DFT results

compound	space group	theory	wavenumber of the lowest-lying optical phonon at the Brillouin zone centre (negative if imaginary) [cm⁻¹]
Co3Ni2	C2/m	PBEsol	202.8